Relaxed structures from a DFT study of interstitial Zn at the As core of the 30° Shockley partial in AlAs (F-43m)

They can include metastable forms and reference structures, such as a clean host or a free molecule. Learned potentials proposed many of the starting structures, and made any amorphous part.

The defect in the dipole's cell (Al288As288Zn, charge -2), relaxed in r2SCAN:
577
Lattice="21.4726 -19.6914 0.9582 20.3661 19.6914 -0.876 0 0 16.0645" pbc="T T T"
As 12.512 9.415 -0.374
Al 14.848 10.227 -0.251
Al 28.777 10.264 -0.311
As 17.217 6.14 -0.205
As 24.193 6.139 -0.175
Al 19.541 6.953 -0.172
Al 26.504 6.961 -0.23
As 19.518 9.413 -0.184
As 26.473 9.417 -0.232
Al 21.84 10.233 -0.178
As 14.874 12.692 -0.225
Al 24.167 13.518 -0.169
Al 17.28 3.68 -0.138
Al 24.261 3.682 -0.12
As 21.847 12.693 -0.14
Al 17.208 13.509 -0.148
As 17.267 15.968 -0.057
As 24.205 15.978 -0.088
Al 15.146 0.409 0.024
Al 19.6 16.804 -0.03
As 12.844 -0.429 0.092
Al 26.906 -2.863 0.223
Zn 9.632 -0.674 0.246
Al 12.975 -2.895 0.252
As 29.341 -6.955 0.386
Al 10.716 -6.199 0.439
As 10.684 -3.744 0.43
As 31.689 -3.599 0.372
Al 31.669 -6.085 0.476
As 8.398 -6.984 0.601
Al 6.158 -2.877 0.744
Al 34.043 -2.82 0.83
As 6.304 -0.41 0.923
Al 4.008 0.418 0.964
As 41.236 -0.425 1.083
Al 38.951 0.413 1.14
As 34.203 -0.375 1.23
As 4.248 2.876 1.222
Al 6.616 3.653 1.317
As 6.662 6.127 1.392
Al 34.542 3.751 1.48
As 34.586 6.199 1.513
As 32.234 3.024 1.636
Al 9.006 6.921 1.562
Al 11.345 10.261 1.612
As 11.431 2.809 1.69
As 13.706 6.133 1.713
Al 29.955 7.019 1.657
As 29.94 9.462 1.676
Al 13.757 3.667 1.793
Al 27.724 3.688 1.828
As 20.713 6.138 1.842
As 27.664 6.149 1.771
Al 16.036 6.951 1.792
Al 23.029 6.955 1.833
As 16.023 9.414 1.768
As 22.998 9.411 1.826
Al 18.352 10.231 1.823
Al 25.314 10.231 1.787
As 25.305 12.683 1.826
As 30.076 -0.43 1.918
As 18.466 2.865 1.887
As 25.422 2.861 1.894
Al 20.78 3.68 1.9
As 18.367 12.691 1.86
Al 20.693 13.515 1.879
Al 23.07 16.812 1.946
As 16.324 -0.416 2.041
As 23.258 -0.421 2.037
Al 18.617 0.409 2.022
Al 25.561 0.404 2.004
As 20.743 15.974 1.965
As 18.75 -16.815 2.215
Al 21.069 -15.986 2.183
Al 21.14 -6.148 2.249
As 21.082 -3.691 2.176
Al 16.433 -2.873 2.182
Al 23.398 -2.876 2.182
Al 11.779 0.402 2.169
As 21.142 -13.525 2.254
Al 16.528 -12.687 2.308
Al 23.468 -12.707 2.269
As 16.533 -10.233 2.329
As 23.491 -10.245 2.288
Al 18.846 -9.419 2.285
Al 25.823 -9.439 2.339
As 18.824 -6.962 2.262
As 25.813 -6.975 2.301
Al 14.184 -6.161 2.321
As 14.139 -3.708 2.257
As 28.096 -3.692 2.272
Al 30.418 -2.832 2.308
Al 32.206 0.672 2.303
Al 11.898 -9.447 2.43
As 11.885 -7.006 2.427
Al 28.14 -6.151 2.37
As 30.497 -10.285 2.472
As 32.837 -6.948 2.516
Al 9.586 -3.031 2.547
Al 7.248 -6.183 2.639
As 9.612 -0.602 2.57
Al 35.181 -6.16 2.731
As 7.254 -3.742 2.728
As 35.234 -3.698 2.82
Al 37.589 -2.887 2.917
As 2.835 -0.415 2.955
Al 0.547 0.418 3.023
Al 7.44 0.386 3.041
As 37.8 -0.432 3.126
Al 35.504 0.372 3.223
As 7.805 2.828 3.335
As 35.659 2.854 3.447
Al 33.43 7.012 3.536
Al 10.189 3.576 3.649
As 10.18 6.071 3.6
As 12.513 9.416 3.643
Al 31.142 3.832 3.676
As 31.102 6.265 3.663
Al 12.507 6.936 3.7
Al 28.78 10.254 3.705
As 14.969 2.86 3.831
As 28.888 2.863 3.825
As 17.221 6.142 3.813
As 24.193 6.138 3.84
Al 19.544 6.955 3.845
Al 26.504 6.964 3.784
As 19.52 9.413 3.832
As 26.473 9.417 3.784
Al 14.847 10.233 3.766
Al 21.841 10.233 3.839
As 14.868 12.7 3.793
As 21.95 2.859 3.919
Al 17.284 3.684 3.879
Al 24.256 3.681 3.894
As 21.846 12.691 3.877
Al 17.203 13.513 3.871
Al 24.165 13.52 3.851
As 24.204 15.974 3.93
As 19.785 -0.414 4.045
As 26.691 -0.421 4.044
Al 22.085 0.403 4.03
Al 28.992 0.385 3.963
As 17.258 15.973 3.966
Al 19.593 16.807 3.987
Al 15.201 0.408 4.058
As 22.221 -16.811 4.18
Al 17.595 -15.994 4.236
Al 24.561 -15.991 4.199
As 17.601 -3.689 4.198
As 24.577 -3.698 4.212
Al 19.906 -2.87 4.171
Al 26.897 -2.869 4.247
As 12.95 -0.441 4.156
As 17.668 -13.529 4.301
As 24.63 -13.526 4.274
Al 19.984 -12.706 4.268
As 20.003 -10.244 4.29
Al 15.371 -9.418 4.344
Al 22.324 -9.428 4.292
As 15.349 -6.966 4.327
As 22.309 -6.968 4.266
Al 24.633 -6.157 4.294
Al 17.656 -6.145 4.268
Al 12.989 -2.902 4.277
Al 26.974 -12.735 4.356
As 27 -10.26 4.358
As 13.062 -10.236 4.428
As 29.344 -6.954 4.401
As 31.701 -3.591 4.383
Al 29.333 -9.435 4.458
Al 10.744 -6.243 4.472
Al 31.672 -6.082 4.49
As 10.747 -3.831 4.507
As 8.41 -6.997 4.62
Al 6.153 -2.856 4.779
Al 34.078 -2.852 4.833
Al 32.272 0.672 4.892
As 6.239 -0.407 5.013
Al 3.979 0.418 4.991
As 41.211 -0.419 5.098
Al 38.916 0.412 5.168
As 4.246 2.877 5.243
As 34.405 -0.444 5.265
Al 6.626 3.631 5.353
As 6.664 6.113 5.414
Al 34.564 3.756 5.475
As 34.593 6.203 5.522
Al 9.005 6.92 5.578
Al 11.344 10.262 5.627
As 11.435 2.788 5.704
As 32.275 3.002 5.656
As 13.706 6.128 5.728
Al 29.951 7.025 5.69
As 29.94 9.464 5.701
Al 13.745 3.658 5.807
Al 27.715 3.691 5.818
As 27.66 6.151 5.785
Al 16.034 6.949 5.806
Al 23.031 6.955 5.849
As 16.022 9.412 5.782
As 22.999 9.411 5.842
Al 18.351 10.228 5.838
Al 25.315 10.233 5.804
As 25.309 12.684 5.841
As 9.475 -0.589 5.887
As 18.471 2.866 5.905
As 25.414 2.862 5.906
Al 20.783 3.681 5.919
As 20.715 6.138 5.859
As 18.366 12.688 5.873
Al 20.691 13.513 5.892
As 30.271 -0.363 5.963
Al 25.53 0.404 6.031
As 20.739 15.971 5.977
Al 23.062 16.811 5.956
As 16.352 -0.416 6.08
As 23.236 -0.424 6.058
Al 11.651 0.328 6.111
Al 18.636 0.411 6.05
As 18.74 -16.816 6.231
Al 21.063 -15.988 6.197
As 21.078 -3.692 6.193
Al 16.441 -2.872 6.206
Al 23.392 -2.877 6.199
As 21.139 -13.524 6.269
Al 16.532 -12.684 6.322
Al 23.467 -12.706 6.282
As 16.534 -10.23 6.344
As 23.493 -10.242 6.303
Al 18.846 -9.417 6.301
As 18.823 -6.961 6.278
As 25.821 -6.967 6.316
Al 14.188 -6.159 6.345
Al 21.137 -6.148 6.265
As 14.153 -3.708 6.287
As 28.121 -3.67 6.285
Al 30.448 -2.795 6.32
Al 25.826 -9.434 6.353
Al 28.15 -6.136 6.384
As 30.496 -10.286 6.488
Al 11.903 -9.459 6.461
As 11.9 -7.027 6.467
As 32.834 -6.947 6.532
Al 9.569 -2.894 6.487
Al 7.253 -6.173 6.65
As 7.268 -3.739 6.741
Al 35.177 -6.159 6.756
As 35.221 -3.697 6.86
Al 37.573 -2.878 6.941
As 2.803 -0.416 6.971
Al 0.532 0.421 7.035
Al 7.607 0.313 7.079
As 37.751 -0.419 7.173
Al 35.455 0.437 7.304
As 7.821 2.796 7.365
As 35.656 2.896 7.474
Al 10.186 3.576 7.645
As 10.183 6.073 7.614
Al 33.433 6.99 7.554
Al 31.118 3.763 7.668
As 31.112 6.211 7.67
Al 12.507 6.936 7.711
As 12.513 9.417 7.658
Al 28.778 10.264 7.721
As 14.963 2.858 7.843
As 28.852 2.885 7.832
As 17.219 6.14 7.828
Al 26.504 6.96 7.802
As 19.518 9.413 7.848
As 26.474 9.415 7.8
Al 14.848 10.228 7.78
As 14.873 12.693 7.807
Al 29.023 0.435 7.915
As 21.955 2.86 7.938
Al 17.278 3.68 7.893
Al 24.262 3.682 7.913
As 24.193 6.139 7.858
Al 19.541 6.954 7.861
Al 21.839 10.233 7.854
As 21.843 12.69 7.892
Al 17.205 13.509 7.883
Al 24.162 13.519 7.861
As 24.195 15.974 7.943
As 26.723 -0.412 8.033
As 17.262 15.968 7.974
Al 19.594 16.804 7.999
As 12.879 -0.434 8.127
As 19.792 -0.416 8.074
Al 15.147 0.402 8.056
Al 22.087 0.404 8.058
As 22.215 -16.808 8.194
Al 24.556 -15.987 8.209
As 17.607 -3.693 8.22
As 24.583 -3.693 8.225
Al 19.91 -2.872 8.192
Al 17.601 -15.985 8.257
As 17.669 -13.522 8.319
As 24.627 -13.523 8.289
Al 19.985 -12.702 8.284
As 20.004 -10.241 8.306
Al 22.325 -9.425 8.307
As 15.352 -6.973 8.347
As 22.311 -6.965 8.281
Al 24.636 -6.153 8.307
Al 17.658 -6.148 8.288
Al 12.966 -2.886 8.284
Al 26.906 -2.863 8.255
Al 26.972 -12.731 8.365
As 26.998 -10.258 8.372
Al 15.371 -9.425 8.363
As 29.341 -6.954 8.418
As 31.689 -3.598 8.404
As 13.066 -10.258 8.452
Al 29.331 -9.434 8.472
Al 10.729 -6.197 8.47
Al 31.669 -6.084 8.508
As 10.708 -3.776 8.466
As 8.409 -6.99 8.633
Al 6.147 -2.867 8.777
Al 34.043 -2.819 8.862
As 6.215 -0.415 8.979
Al 3.961 0.426 8.989
As 41.222 -0.424 9.111
Al 38.942 0.414 9.17
As 34.206 -0.375 9.262
As 4.242 2.881 9.253
Al 6.624 3.643 9.344
As 6.661 6.123 9.425
Al 34.543 3.75 9.514
As 34.587 6.198 9.55
Al 9.004 6.923 9.587
Al 11.345 10.263 9.642
As 11.434 2.802 9.711
As 32.234 3.023 9.669
As 13.706 6.132 9.742
Al 29.956 7.017 9.689
As 29.941 9.459 9.707
Al 13.745 3.662 9.817
As 27.665 6.148 9.804
Al 16.034 6.95 9.822
As 16.022 9.413 9.8
Al 25.313 10.232 9.816
As 9.449 -0.558 9.933
As 18.466 2.864 9.919
As 25.422 2.861 9.927
Al 20.779 3.679 9.933
Al 27.724 3.688 9.861
As 20.713 6.137 9.875
Al 23.028 6.954 9.865
As 22.998 9.41 9.857
Al 18.35 10.23 9.854
As 18.363 12.69 9.892
As 25.306 12.683 9.853
Al 20.688 13.513 9.908
As 30.077 -0.429 9.951
Al 25.563 0.404 10.039
As 20.732 15.972 9.996
Al 23.054 16.811 9.966
As 16.325 -0.416 10.078
As 23.26 -0.421 10.074
Al 11.633 0.347 10.096
Al 18.614 0.408 10.061
As 18.746 -16.814 10.246
Al 21.064 -15.984 10.212
As 21.084 -3.691 10.212
Al 16.433 -2.872 10.217
Al 23.399 -2.876 10.215
As 21.14 -13.523 10.285
Al 16.528 -12.688 10.342
Al 23.466 -12.705 10.297
As 23.491 -10.243 10.319
Al 18.846 -9.419 10.319
As 18.826 -6.963 10.298
As 25.813 -6.973 10.331
Al 21.141 -6.148 10.283
As 14.143 -3.708 10.288
As 28.097 -3.691 10.304
Al 30.418 -2.831 10.34
Al 32.208 0.671 10.336
As 16.533 -10.233 10.364
Al 25.822 -9.437 10.367
Al 14.184 -6.158 10.356
Al 28.14 -6.151 10.401
As 30.496 -10.283 10.503
Al 11.899 -9.449 10.467
As 11.889 -7.011 10.462
As 32.837 -6.947 10.548
Al 9.549 -2.88 10.457
Al 7.25 -6.178 10.658
As 7.262 -3.744 10.745
Al 35.181 -6.159 10.763
As 35.234 -3.698 10.853
Al 37.589 -2.887 10.95
As 2.794 -0.414 10.981
Al 7.516 0.356 10.985
Al 0.519 0.421 11.057
As 37.802 -0.432 11.162
Al 35.505 0.371 11.258
As 7.802 2.814 11.368
As 35.659 2.852 11.481
Al 10.175 3.582 11.64
As 10.179 6.076 11.628
Al 33.431 7.014 11.572
Al 31.143 3.832 11.709
As 31.103 6.265 11.696
Al 12.507 6.937 11.724
As 12.513 9.417 11.674
Al 28.781 10.252 11.733
As 17.218 6.139 11.843
Al 26.503 6.964 11.816
As 26.472 9.417 11.815
Al 14.847 10.234 11.797
As 14.868 12.701 11.826
As 14.961 2.859 11.857
As 28.888 2.863 11.858
Al 17.279 3.679 11.909
Al 24.255 3.68 11.927
As 24.193 6.138 11.872
Al 19.541 6.952 11.877
As 19.517 9.411 11.864
Al 21.838 10.23 11.869
As 21.842 12.688 11.906
Al 17.203 13.512 11.903
Al 24.159 13.513 11.873
Al 28.994 0.385 11.996
As 21.949 2.859 11.951
As 17.257 15.973 12.001
As 24.185 15.969 11.954
Al 19.592 16.807 12.021
As 12.877 -0.443 12.11
As 19.782 -0.416 12.083
As 26.693 -0.421 12.078
Al 15.15 0.404 12.066
Al 22.083 0.402 12.066
As 22.212 -16.808 12.211
Al 24.553 -15.984 12.218
As 17.601 -3.69 12.233
As 24.579 -3.699 12.245
Al 19.906 -2.871 12.206
Al 17.595 -15.995 12.27
As 17.669 -13.53 12.335
As 24.626 -13.521 12.305
Al 19.985 -12.706 12.301
As 20.004 -10.245 12.324
Al 22.325 -9.428 12.324
As 22.31 -6.968 12.299
Al 24.634 -6.157 12.326
Al 17.657 -6.145 12.303
Al 12.978 -2.894 12.293
Al 26.899 -2.869 12.28
Al 26.969 -12.724 12.375
As 26.998 -10.252 12.388
Al 15.372 -9.417 12.379
As 15.349 -6.965 12.361
As 29.344 -6.952 12.434
As 10.711 -3.782 12.432
As 31.701 -3.591 12.416
As 13.062 -10.233 12.468
Al 29.333 -9.433 12.488
Al 10.726 -6.212 12.476
Al 31.673 -6.081 12.522
As 8.405 -6.998 12.643
Al 6.131 -2.887 12.769
Al 34.078 -2.852 12.866
As 6.194 -0.421 12.925
Al 32.274 0.671 12.925
Al 3.944 0.434 12.994
As 41.211 -0.419 13.143
Al 38.915 0.411 13.209
As 34.407 -0.444 13.299
As 4.24 2.885 13.267
Al 6.612 3.668 13.343
As 6.658 6.138 13.439
Al 34.564 3.756 13.509
As 34.594 6.202 13.556
Al 9.005 6.923 13.603
As 11.428 2.813 13.72
As 32.276 3.002 13.689
Al 29.951 7.028 13.722
As 29.938 9.469 13.733
Al 11.345 10.262 13.659
Al 13.753 3.666 13.831
Al 27.715 3.693 13.85
As 13.704 6.132 13.758
As 27.661 6.153 13.817
Al 16.035 6.95 13.837
As 16.022 9.413 13.814
Al 25.312 10.227 13.834
As 18.465 2.863 13.936
As 25.415 2.862 13.938
As 20.712 6.136 13.891
Al 23.029 6.953 13.881
As 22.996 9.409 13.874
Al 18.351 10.228 13.87
As 18.368 12.688 13.906
As 25.3 12.68 13.869
Al 20.693 13.513 13.925
As 9.458 -0.586 13.974
As 30.272 -0.363 13.996
Al 20.78 3.678 13.951
As 20.743 15.972 14.011
Al 23.067 16.811 13.987
As 16.314 -0.415 14.097
As 23.237 -0.424 14.091
Al 11.703 0.382 14.078
Al 18.612 0.408 14.077
Al 25.531 0.405 14.064
Al 21.062 -15.987 14.23
As 21.08 -3.693 14.226
Al 16.432 -2.871 14.234
Al 23.393 -2.878 14.232
As 18.74 -16.816 14.264
As 21.14 -13.524 14.303
Al 23.467 -12.706 14.315
As 23.494 -10.242 14.336
Al 18.848 -9.419 14.334
As 18.825 -6.963 14.311
As 25.822 -6.966 14.349
Al 21.139 -6.149 14.298
As 14.136 -3.702 14.308
As 28.122 -3.67 14.318
Al 16.534 -12.685 14.355
As 16.535 -10.231 14.377
Al 25.825 -9.432 14.385
Al 14.183 -6.156 14.374
Al 28.151 -6.136 14.417
Al 9.542 -3.009 14.432
Al 30.449 -2.794 14.353
As 30.496 -10.284 14.521
Al 11.896 -9.437 14.489
As 11.881 -6.993 14.484
As 32.835 -6.947 14.565
Al 7.243 -6.194 14.67
Al 35.177 -6.159 14.789
As 7.238 -3.752 14.751
As 35.222 -3.697 14.893
Al 7.379 0.421 14.916
Al 37.574 -2.879 14.976
As 2.834 -0.415 15.009
Al 0.55 0.419 15.075
As 37.752 -0.419 15.211
Al 35.456 0.436 15.339
As 7.798 2.832 15.367
As 35.658 2.895 15.507
As 10.179 6.071 15.647
Al 33.431 6.996 15.582
Al 10.187 3.58 15.669
Al 31.118 3.764 15.7
As 31.112 6.213 15.702
Al 12.509 6.935 15.744
Al 29.024 0.436 15.947
As 14.957 2.861 15.876
As 28.852 2.886 15.864
As 21.953 2.86 15.969
As 19.784 -0.417 16.096
As 26.724 -0.412 16.064
Al 22.082 0.403 16.086
As 22.218 -16.809 16.227
Al 24.557 -15.987 16.24
As 17.601 -3.693 16.247
Al 19.906 -2.872 16.221
Al 17.603 -15.986 16.291
As 24.628 -13.524 16.324
Al 19.986 -12.703 16.318
As 20.006 -10.242 16.34
Al 22.327 -9.426 16.34
As 22.312 -6.966 16.314
Al 24.637 -6.154 16.341
Al 17.656 -6.148 16.317
As 24.584 -3.694 16.258
As 17.67 -13.523 16.352
Al 26.969 -12.726 16.399
As 26.997 -10.254 16.406
Al 15.37 -9.424 16.393
As 15.349 -6.971 16.374
As 13.062 -10.248 16.476
Al 29.332 -9.435 16.505
